Calculated properties

[r2SCAN+rVV10//rev-vdW-DF2] the reaction CH3CH2OH* → CH3CH2O* + H* on Ru(0001) precovered with 1.9 (EtCp) per nm², 1.59 nm² cell (remark: the same calculation in rev-vdW-DF2 missed its lab check on clean surfaces' barriers; any barrier to entering the layer is left out): transition-state energy referenced to the vapor-phase reactant = -0.14 eV
[rev-vdW-DF2] the reaction Si3H8* → SiH3SiH2* + SiH3* on Si-terminated ZrSi2(021) (axes c < a < b) (remark: this method missed its lab check; the saddle is mainly another motion than the bond's breaking): transition-state energy referenced to the vapor-phase reactant = -0.71 eV
[RPBE//rev-vdW-DF2] the reaction Si2H6* → SiH3SiH2* + H* on Si-terminated NiSi2(111): transition-state energy referenced to the vapor-phase reactant = 0.87 eV
[RPBE//rev-vdW-DF2] SiF3I* → SiF2I* + F* on the Si-terminated TaSi2(10-12) surface (remark: a lower path, on which other bonds change too, may exist): transition-state energy referenced to the vapor-phase reactant = 1.25 eV
[r2SCAN+rVV10//rev-vdW-DF2] MoO2Br2* → MoOBr2* + O* on Mo(110) precovered with 10.7 H/nm², slab cell with a surface area of 1.12 nm² (remark: the same calculation in rev-vdW-DF2 missed its lab check on clean surfaces' barriers; the layer rearranges into a higher form than its reference, and a lower one may exist): transition-state energy referenced to the vapor-phase reactant = -4.44 eV, coverage-induced shift of the transition-state energy from its clean-surface value, both relative to the gas phase = 1.27 eV
[optB88-vdW//rev-vdW-DF2] the reaction SiH3OC(CH3)(CHC(CH3)(O))* → SiH2OC(CH3)(CHC(CH3)(O))* + H* on Rh(211) (remark: the same calculation in rev-vdW-DF2 missed its lab check; it probably has a faster way to split; the saddle is mainly another motion than the bond's breaking): transition-state energy referenced to the vapor-phase reactant = -2.31 eV
[RPBE//rev-vdW-DF2] SiI3CH3* decomposition to CH3* and SiI3* over the Si-terminated (210) facet of TiSi (lattice parameters ordered b < c < a) (remark: only an estimate, as no saddle converged; further bonds break past the saddle): transition-state energy referenced to the vapor-phase reactant = 1.18 eV
[RPBE//rev-vdW-DF2] reaction AlH3(N(CH3)3)* → AlH3* + N(CH3)3* on Al/Sc-terminated Al3Sc(111) precovered with 10.3 Sc per nm², slab cell with a surface area of 1.16 nm² (remark: further bonds break past the saddle): transition-state energy referenced to the vapor-phase reactant = -1.36 eV
[RPBE//rev-vdW-DF2] reaction Al(CH3CH(CH2)CH3)2(iPr-amd)* → Al(CH3CH(CH2)CH3)2* + iPr-amd* on Al/Ni-terminated NiAl(110), iPr-amd: N,N'-diisopropylacetamidinate (remark: a much lower path may exist; only an estimate, as no saddle converged): transition-state energy referenced to the vapor-phase reactant = 3.11 eV
[r2SCAN+rVV10//rev-vdW-DF2] reaction Ir(EtCp)(cod)* → Ir(EtCp)* + cod* on Ir(111) precovered with 5.0 O per nm², 1.61 nm² cell, cod: 1,5-cyclooctadiene (remark: the same calculation in rev-vdW-DF2 missed its lab check on clean surfaces' barriers; the barrier may be too high, as the path starts above the reactants' lowest state; any barrier to entering the layer is left out; DFT didn't follow the whole path): transition-state energy referenced to the vapor-phase reactant = -0.21 eV
[RPBE//rev-vdW-DF2] reaction Cu(acac)2* → Cu(acac)* + acac* on Al-terminated θ-CuAl2(001) precovered with 1.6 acac per nm², 1.83 nm² cell, acac: acetylacetonate (remark: the barrier may be far too high, as the path may not begin at the reactant's lowest pose; the saddle has no imaginary mode on a rigid slab; the surface itself rearranges): transition-state energy referenced to the vapor-phase reactant = 0.13 eV
[optB88-vdW//rev-vdW-DF2] reaction Mo(N(CH3)2)4* → Mo(N(CH3)2)3* + N(CH3)2* on Si-terminated tetragonal MoSi2(112) precovered with 6.1 Cl per nm², slab cell with a surface area of 1.65 nm² (remark: the same calculation in rev-vdW-DF2 missed its lab check on clean surfaces' barriers; the surface itself rearranges; the layer rearranges into a higher form than its reference, and a lower one may exist; the search may have missed a lower arrangement of the layer; may include a further rebuilding of the surface; any barrier to entering the layer is left out): transition-state energy referenced to the vapor-phase reactant = -0.14 eV
[rev-vdW-DF2] AlH2(CH3)* → AlH(CH3)* + H* on Al/Ir-terminated IrAl(110) (remark: this method missed its lab check): transition-state energy referenced to the vapor-phase reactant = -3.69 eV
[rev-vdW-DF2] SiI3OC(CH3)(CHC(CH3)(O))* → acac* + SiI3* on the Si-terminated PtSi(011) surface (b < a < c), acac: acetylacetonate (remark: this method missed its lab check; only an estimate, as no saddle converged): transition-state energy referenced to the vapor-phase reactant = -1.61 eV
[RPBE//rev-vdW-DF2] surface reaction SiCl2F2* → SiClF2* + Cl* on the Si-terminated IrSi(011) surface (axes b < a < c): transition-state energy referenced to the vapor-phase reactant = 1.21 eV
[r2SCAN+rVV10//rev-vdW-DF2] CH3CCH* → CH3CC* + H* on the Al-terminated RuAl(100) surface (remark: the same calculation in rev-vdW-DF2 missed its lab check): transition-state energy referenced to the vapor-phase reactant = -0.76 eV
[RPBE//rev-vdW-DF2] Si2H6* → 2 SiH3* on Cu(111) (remark: it probably has a faster way to split): transition-state energy referenced to the vapor-phase reactant = 0.12 eV
[RPBE//rev-vdW-DF2] SiBr3N(CH3)2* → SiBr2N(CH3)2* + Br* on the Si-terminated NbSi2(10-12) surface: transition-state energy referenced to the vapor-phase reactant = 1.00 eV
[rev-vdW-DF2] dissociation of adsorbed HCHO into adsorbed HCO and adsorbed H on the Si-terminated (021) surface of C49-TiSi2 (indexed with a < c < b) (remark: this method missed its lab check): transition-state energy referenced to the vapor-phase reactant = -0.83 eV
[optB88-vdW//rev-vdW-DF2] Al(Me-amd)I2(ads) → AlI2(ads) + Me-amd(ads) on CoAl(110) (Al/Co-terminated), Me-amd: N,N'-dimethylacetamidinate (remark: the same calculation in rev-vdW-DF2 missed its lab check; close to its periodic image, so may depend on the cell's size; only an estimate, as no saddle converged; further bonds break past the saddle): transition-state energy referenced to the vapor-phase reactant = -0.69 eV
[optB88-vdW//rev-vdW-DF2] AlH2I* → AlH2* + I* on Al/Rh-terminated RhAl(110) (remark: the same calculation in rev-vdW-DF2 missed its lab check; the barrier may be far too high, as the path may not begin at the reactant's lowest pose; the saddle is mainly another motion than the bond's breaking): transition-state energy referenced to the vapor-phase reactant = -2.51 eV
[optB88-vdW//rev-vdW-DF2] SiCl2I2* → SiCl2I* + I* on Co/Si-terminated CoSi(100) (remark: the same calculation in rev-vdW-DF2 missed its lab check): transition-state energy referenced to the vapor-phase reactant = -1.38 eV
[rev-vdW-DF2] splitting of surface-bound SiH3OC(CH3)(CHC(CH3)(O)) into surface-bound acac and SiH3 fragments on the RuSi(110) slab (structure type CsCl) terminated by Ru and Si, acac: acetylacetonate (remark: this method missed its lab check; it probably has a faster way to split): transition-state energy referenced to the vapor-phase reactant = -1.35 eV